We ran r2SCAN meta-GGA on SrIr2SnSb (space group P4/nmm) and found that its electronic density of states N(EF) with SO coupling is 0.58 per eV per atom.
When tetragonal TiPd9Sn2 (space group P4/mmm, No. 123) is calculated with r2SCAN meta-GGA, the electronic density of states N(EF) with SO coupling is 0.21 per eV per atom.